First-principles data

When Pca2_1 HfO$_{2}$:(La,Gd) with 3.12% La and 3.12% Gd on the cation sublattice and 1.56% charge-compensating V_O on the O sublattice (cell and ions relaxed to zero stress, single Hf$_{30}$LaGdO$_{63}$ SQS cell, single-domain state, 1 along the long axis, 3 along P measured from the fluorite phase) is calculated with HSE06 (remark: not checked against measurements), the d33 piezoelectric coefficient is -2.0 pm/V, the d31 piezoelectric coefficient is -3.5 pm/V, the d32 piezoelectric coefficient is -2.1 pm/V, the d15 piezoelectric coefficient is -3.7 pm/V, the d24 piezoelectric coefficient is 5.3 pm/V and the clamped-film piezoelectric coefficient d33,f along c is -3.60 pm/V. We ran LDA on (In, Y)-codoped w-AlN with In on 12.5% and Y on 12.5% of cation sites (σ = 0, monodomain, single SQS configuration, Al$_{36}$In$_{6}$Y$_{6}$N$_{48}$) (remark: the same calculation in r2SCAN+rVV10 missed its lab check) and found that its d33 piezoelectric coefficient is 10.1 pm/V, its d31 piezoelectric coefficient is -4.4 pm/V, its d15 piezoelectric coefficient is -5.1 pm/V and its clamped-film piezoelectric coefficient d33,f along c is 6.36 pm/V. When (Ca, Nb)-codoped w-GaN with Ca on 4.17% and Nb on 2.08% of cation sites (σ = 0, monodomain, single SQS configuration, Ga$_{45}$Ca$_{2}$NbN$_{48}$) is calculated with r2SCAN+rVV10 (remark: this method missed its lab check), the d33 piezoelectric coefficient is 3.4 pm/V, the d31 piezoelectric coefficient is -1.7 pm/V, the d15 piezoelectric coefficient is -3.5 pm/V and the clamped-film piezoelectric coefficient d33,f along c is 2.44 pm/V. When polar orthorhombic (Pca21) ZrO2 with Ge on 3.12% of the cation sites and Ti on 3.12% of the cation sites (stress-free, one quasi-random Zr30GeTiO64 cell, single domain, axis 1 the long one and 3 along the polarization as counted from fluorite) is calculated with r2SCAN+rVV10 (remark: not checked against measurements), the d33 piezoelectric coefficient is -2.9 pm/V, the d31 piezoelectric coefficient is -7.0 pm/V, the d32 piezoelectric coefficient is -3.7 pm/V, the d15 piezoelectric coefficient is -6.6 pm/V, the d24 piezoelectric coefficient is 11.3 pm/V and the clamped-film piezoelectric coefficient d33,f along c is -5.62 pm/V. When ZrO$_{2}$:(Y,Ta) in the polar Pca2₁ phase, on 12.5% and 12.5% of cation sites respectively (cell and ions relaxed to zero stress, single Zr$_{24}$Y$_{4}$Ta$_{4}$O$_{64}$ SQS cell, single-domain state, 1 along the long axis, 3 along P measured from the fluorite phase) is calculated with r2SCAN+rVV10 (remark: not checked against measurements), the d33 piezoelectric coefficient is -3.4 pm/V, the d31 piezoelectric coefficient is -3.9 pm/V, the d32 piezoelectric coefficient is -2.7 pm/V, the d15 piezoelectric coefficient is -3.5 pm/V, the d24 piezoelectric coefficient is 9.1 pm/V and the clamped-film piezoelectric coefficient d33,f along c is -5.35 pm/V. When the polar Pca2₁ phase of HfO$_{2}$ with 12.5 cat.% Sc and compensating vacancies on 3.12% of O sites (cell and ions relaxed to zero stress, single Hf$_{28}$Sc$_{4}$O$_{62}$ SQS cell, single-domain state, 1 along the long axis, 3 along P measured from the fluorite phase) is calculated with r2SCAN+rVV10 (remark: not checked against measurements), the d33 piezoelectric coefficient is -1.5 pm/V, the d31 piezoelectric coefficient is -1.1 pm/V, the d32 piezoelectric coefficient is -1.6 pm/V, the d15 piezoelectric coefficient is -0.9 pm/V, the d24 piezoelectric coefficient is 7.4 pm/V and the clamped-film piezoelectric coefficient d33,f along c is -2.42 pm/V. When polar orthorhombic (Pca21) Hf0.5Zr0.5O2 with Ge on 6.25% of the cation sites (stress-free, one quasi-random Hf15Zr15Ge2O64 cell, single domain, axis 1 the long one and 3 along the polarization as counted from fluorite) is calculated with HSE06 (remark: not checked against measurements; uncertain, as one strain is very soft), the d33 piezoelectric coefficient is -2.5 pm/V, the d31 piezoelectric coefficient is -10.7 pm/V, the d32 piezoelectric coefficient is -1.0 pm/V, the d15 piezoelectric coefficient is -12.7 pm/V and the d24 piezoelectric coefficient is 8.9 pm/V. We ran r2SCAN+rVV10 on Pca2₁ ZrO$_{2}$ with 3.12% Sc on cation sites and 1.56% Cl on anion sites (cell and ions relaxed to zero stress, single Zr$_{31}$ScO$_{63}$Cl SQS cell, single-domain state, 1 along the long axis, 3 along P measured from the fluorite phase) (remark: not checked against measurements) and found that its d33 piezoelectric coefficient is -2.9 pm/V, its d31 piezoelectric coefficient is -2.8 pm/V, its d32 piezoelectric coefficient is -3.3 pm/V, its d15 piezoelectric coefficient is -3.4 pm/V, its d24 piezoelectric coefficient is 8.3 pm/V and its clamped-film piezoelectric coefficient d33,f along c is -4.83 pm/V. We ran LDA on wurtzite GaN alloyed with Sb at 8.33% of the cation sites (σ = 0, monodomain, single SQS configuration, Ga$_{44}$Sb$_{4}$N$_{48}$) (remark: the same calculation in r2SCAN+rVV10 missed its lab check) and found that its d33 piezoelectric coefficient is 0.4 pm/V, its d31 piezoelectric coefficient is -0.1 pm/V, its d15 piezoelectric coefficient is -3.4 pm/V and its clamped-film piezoelectric coefficient d33,f along c is 0.32 pm/V. We ran r2SCAN on wurtzite GaN with Ca on 8.33% of the cation sites and Zr on 8.33% of the cation sites (stress-free, one quasi-random Ga40Ca4Zr4N48 cell, single domain) (remark: the same calculation in r2SCAN+rVV10 missed its lab check) and found that its d33 piezoelectric coefficient is 5.4 pm/V, its d31 piezoelectric coefficient is -2.4 pm/V, its d15 piezoelectric coefficient is -3.8 pm/V and its clamped-film piezoelectric coefficient d33,f along c is 3.64 pm/V. When HfO$_{2}$:(La,W) in the polar Pca2₁ phase, on 12.5% and 6.25% of cation sites respectively (cell and ions relaxed to zero stress, single Hf$_{26}$La$_{4}$W$_{2}$O$_{64}$ SQS cell, single-domain state, 1 along the long axis, 3 along P measured from the fluorite phase) is calculated with r2SCAN+rVV10 (remark: not checked against measurements), the d33 piezoelectric coefficient is -3.6 pm/V, the d31 piezoelectric coefficient is -6.7 pm/V, the d32 piezoelectric coefficient is -0.1 pm/V, the d15 piezoelectric coefficient is -4.0 pm/V, the d24 piezoelectric coefficient is 6.4 pm/V and the clamped-film piezoelectric coefficient d33,f along c is -5.42 pm/V. When P-doped wurtzite Al$_{0.75}$Sc$_{0.25}$N (2.08% anion substitution) (σ = 0, monodomain, single SQS configuration, Al$_{36}$Sc$_{12}$PN$_{47}$) is calculated with HSE06 (remark: the same calculation in r2SCAN+rVV10 missed its lab check), the d33 piezoelectric coefficient is 14.2 pm/V, the d31 piezoelectric coefficient is -5.2 pm/V, the d15 piezoelectric coefficient is -2.3 pm/V and the clamped-film piezoelectric coefficient d33,f along c is 8.95 pm/V. When Pca2_1 ZrO$_{2}$:Ge with 3.12% Ge on the cation sublattice and 1.56% uncompensated O vacancies on the O sublattice (cell and ions relaxed to zero stress, single Zr$_{31}$GeO$_{63}$ SQS cell, single-domain state, 1 along the long axis, 3 along P measured from the fluorite phase) is calculated with PBEsol (remark: not checked against measurements), the d33 piezoelectric coefficient is -3.0 pm/V, the d31 piezoelectric coefficient is -2.3 pm/V, the d32 piezoelectric coefficient is -3.5 pm/V, the d15 piezoelectric coefficient is -5.7 pm/V, the d24 piezoelectric coefficient is 9.7 pm/V and the clamped-film piezoelectric coefficient d33,f along c is -4.82 pm/V. When polar orthorhombic (Pca21) Hf0.5Zr0.5O2 with Te on 12.5% of the cation sites (stress-free, one quasi-random Hf14Zr14Te4O64 cell, single domain, axis 1 the long one and 3 along the polarization as counted from fluorite) is calculated with HSE06 (remark: not checked against measurements; functionals disagree widely), the d33 piezoelectric coefficient is 0.4 pm/V and the clamped-film piezoelectric coefficient d33,f along c is -1.16 pm/V. When polar orthorhombic (Pca21) Hf0.5Zr0.5O2 with Mg on 6.25% of the cation sites and compensating vacancies on 3.12% of the O sites (stress-free, one quasi-random Hf15Zr15Mg2O62 cell, single domain, axis 1 the long one and 3 along the polarization as counted from fluorite) is calculated with LDA (remark: not checked against measurements), the d33 piezoelectric coefficient is -1.6 pm/V, the d31 piezoelectric coefficient is 1.4 pm/V, the d32 piezoelectric coefficient is -2.6 pm/V, the d15 piezoelectric coefficient is 1.5 pm/V, the d24 piezoelectric coefficient is 11.6 pm/V and the clamped-film piezoelectric coefficient d33,f along c is -2.13 pm/V. When wurtzite AlN with Mg on 4.17% of the cation sites and Sn on 4.17% of the cation sites (stress-free, one quasi-random Al44Mg2Sn2N48 cell, single domain) is calculated with r2SCAN+rVV10 (remark: this method missed its lab check), the d33 piezoelectric coefficient is 5.6 pm/V, the d31 piezoelectric coefficient is -2.3 pm/V, the d15 piezoelectric coefficient is -2.9 pm/V and the clamped-film piezoelectric coefficient d33,f along c is 4.22 pm/V. When Pca2₁ HfO$_{2}$ with 3.12% Sc on cation sites and 1.56% F on anion sites (cell and ions relaxed to zero stress, single Hf$_{31}$ScO$_{63}$F SQS cell, single-domain state, 1 along the long axis, 3 along P measured from the fluorite phase) is calculated with HSE06 (remark: not checked against measurements), the d33 piezoelectric coefficient is -1.6 pm/V, the d31 piezoelectric coefficient is -3.8 pm/V, the d32 piezoelectric coefficient is -1.5 pm/V, the d15 piezoelectric coefficient is -3.5 pm/V, the d24 piezoelectric coefficient is 5.2 pm/V and the clamped-film piezoelectric coefficient d33,f along c is -3.02 pm/V. When the polar Pca2₁ phase of HfO$_{2}$ with 12.5 cat.% B and compensating vacancies on 3.12% of O sites (cell and ions relaxed to zero stress, single Hf$_{28}$B$_{4}$O$_{62}$ SQS cell, single-domain state, 1 along the long axis, 3 along P measured from the fluorite phase) is calculated with PBEsol (remark: not checked against measurements), the d33 piezoelectric coefficient is -1.3 pm/V, the d31 piezoelectric coefficient is -3.4 pm/V, the d32 piezoelectric coefficient is -1.1 pm/V, the d15 piezoelectric coefficient is -4.1 pm/V, the d24 piezoelectric coefficient is 4.2 pm/V and the clamped-film piezoelectric coefficient d33,f along c is -2.58 pm/V. When wurtzite AlN alloyed with Er at 33.3% of the cation sites (σ = 0, monodomain, single SQS configuration, Al$_{32}$Er$_{16}$N$_{48}$) is calculated with HSE06 (remark: the same calculation in r2SCAN+rVV10 missed its lab check), the d33 piezoelectric coefficient is 16.7 pm/V, the d31 piezoelectric coefficient is -7.1 pm/V, the d15 piezoelectric coefficient is -4.4 pm/V and the clamped-film piezoelectric coefficient d33,f along c is 9.11 pm/V. When polar orthorhombic (Pca21) Hf0.5Zr0.5O2 with Gd on 6.25% of the cation sites, Ga on 6.25% of the cation sites and compensating vacancies on 3.12% of the O sites (stress-free, one quasi-random Hf14Zr14Gd2Ga2O62 cell, single domain, axis 1 the long one and 3 along the polarization as counted from fluorite) is calculated with HSE06 (remark: not checked against measurements), the d33 piezoelectric coefficient is -2.4 pm/V, the d31 piezoelectric coefficient is -3.4 pm/V, the d32 piezoelectric coefficient is -1.5 pm/V, the d15 piezoelectric coefficient is -1.9 pm/V, the d24 piezoelectric coefficient is 6.9 pm/V and the clamped-film piezoelectric coefficient d33,f along c is -3.67 pm/V. We ran r2SCAN on wurtzite ZnO alloyed with Sr at 25% of the cation sites (σ = 0, monodomain, single SQS configuration, Zn$_{36}$Sr$_{12}$O$_{48}$) (remark: the same calculation in r2SCAN+rVV10 missed its lab check; uncertain, as one strain is very soft) and found that its d33 piezoelectric coefficient is 23.8 pm/V, its d31 piezoelectric coefficient is -12.2 pm/V and its d15 piezoelectric coefficient is -21.6 pm/V. When HfO$_{2}$:(In,Ta) in the polar Pca2₁ phase, on 12.5% and 12.5% of cation sites respectively (cell and ions relaxed to zero stress, single Hf$_{24}$In$_{4}$Ta$_{4}$O$_{64}$ SQS cell, single-domain state, 1 along the long axis, 3 along P measured from the fluorite phase) is calculated with LDA (remark: not checked against measurements), the d33 piezoelectric coefficient is -2.7 pm/V, the d31 piezoelectric coefficient is -3.3 pm/V, the d32 piezoelectric coefficient is -1.2 pm/V, the d15 piezoelectric coefficient is -2.5 pm/V, the d24 piezoelectric coefficient is 7.4 pm/V and the clamped-film piezoelectric coefficient d33,f along c is -4.11 pm/V. We ran r2SCAN+rVV10 on wurtzite-structure AlN with an overall cation-site Sc fraction of 41.7% and the dopants filling adjacent cation layers along c in turn (fully relaxed Al$_{28}$Sc$_{20}$N$_{48}$ supercell, single-domain) and found that its d33 piezoelectric coefficient is 12.9 pm/V, its d31 piezoelectric coefficient is -5.3 pm/V, its d15 piezoelectric coefficient is -4.7 pm/V and its clamped-film piezoelectric coefficient d33,f along c is 7.18 pm/V. When wurtzite Ga$_{0.75}$Sc$_{0.25}$N alloyed with Y at 8.33% of the cation sites (σ = 0, monodomain, single SQS configuration, Ga$_{32}$Sc$_{12}$Y$_{4}$N$_{48}$) is calculated with LDA (remark: the same calculation in r2SCAN+rVV10 missed its lab check), the d33 piezoelectric coefficient is 16.4 pm/V, the d31 piezoelectric coefficient is -6.3 pm/V, the d15 piezoelectric coefficient is -4.3 pm/V and the clamped-film piezoelectric coefficient d33,f along c is 9.32 pm/V.